DFT results

Q: What does DFT-HSE06 give for Sr$_4$Mg$_5$La (P4/mmm, #123)?
A: The calculated electronic band gap is 0.00 eV.